## RhPt6Zn [P4/mmm]
r2SCAN results
theoretical band gap including spin-orbit coupling: 0.00 eV

## orthorhombic BaNiGa3 [Cmcm]
r2SCAN results
volume-specific absorption cross-section σ_abs/V of a small sphere in H₂O (400–700 nm): 21 μm²/μm³
volume-specific absorption cross-section σ_abs/V of a small sphere in H₂O (700–1350 nm): 4.7 μm²/μm³

## rhombohedral Tl2ZnSnF6 [R-3]
HSE06 results
theoretical band gap E_g: 3.7 eV

## Y6SbP2S3 [C2/m]
r2SCAN results
hyperbolic bandwidth: 0.00 eV
absorptive part ε_2 of the interband dielectric function averaged from 800 to 2500 nm: 10

## tetragonal ScHf3Cu2 [P4mm]
r2SCAN results
⟨V_Bader⟩(Sc): 12.8 Å3
⟨V_Bader⟩(Hf): 19.6 Å3
⟨V_Bader⟩(Cu): 19.7 Å3

## orthorhombic LaBiO3 [Pnma]
r2SCAN results
shortest Bi–O bond length: 2.12 Å
shortest La–O bond length: 2.42 Å

## orthorhombic ordered Ba0.5Ca0.5Zn [Pmc2_1]
r2SCAN results
E_f: -0.2 eV per atom

## orthorhombic Ca2Ru2Al [Immm]
r2SCAN results
volume-specific absorption cross-section σ_abs/V of a small sphere in H₂O (400–700 nm): 16 μm²/μm³
volume-specific absorption cross-section σ_abs/V of a small sphere in H₂O (700–1350 nm): 4.8 μm²/μm³